DFT results

When Pt<sub>3</sub>Al (Pm-3m) (keeping the Pt<sub>3</sub>Ni lattice) is calculated with LDA, the density of states within about 0.2 eV of the Fermi energy is 0.600 states/eV per atom and the Fermi-surface average of v<sub>F</sub> is 4.102 10⁵ m/s.

We ran PW91 on titanium monoaluminide (P-6m2) and found that its density of states within about 0.2 eV of the Fermi energy is 1.219 states/eV per atom and its Fermi-surface average of v<sub>F</sub> is 2.965 10⁵ m/s.

We ran rev-vdW-DF2 on SnGe3 (P3m1) (+1.5% shear strain between [1-100] and [0001]) and found that its density of states within about 0.2 eV of the Fermi energy is 0.096 states/eV per atom, its energy relative to the unstrained structure is 0.496 meV atom⁻¹ and its shear component of the stress tensor is 0.390 GPa.

When double hexagonal close-packed lanthanum metal is calculated with RPBE, the density of states within about 0.2 eV of the Fermi energy is 1.598 states/eV per atom.

When Ru7Co (P4/mmm) is calculated with LDA, the density of states within about 0.2 eV of the Fermi energy is 1.118 states/eV per atom.

When Fe<sub>3</sub>Ni<sub>2</sub> (C2/m) (uniaxial strain ε = -2.25% along [001]) is calculated with PW91, the density of states within about 0.2 eV of the Fermi energy is 1.140 states/eV per atom, the spin polarization near the Fermi level is -33.23 % and the maximum site-projected spin moment is 2.434 Bohr magnetons. In the lab, unstrained Fe0.6Ni0.4 (alloy, Fm-3m) shows an ordered moment of 2.44 μB (polycrystal, for Fe, 298 K, disordered, neutron scattering).

We ran r2SCAN on TiPbCSn (P3m1) and found that its density of states within about 0.2 eV of the Fermi energy is 0.533 states/eV per atom, its spin polarization near the Fermi level is 45.64 % and its maximum site-projected spin moment is 1.649 Bohr magnetons.

When CuIn (R-3m) (P = 15 GPa) is calculated with LDA, the density of states within about 0.2 eV of the Fermi energy is 0.323 states/eV per atom and the Fermi-surface average of v<sub>F</sub> is 11.95 10⁵ m/s.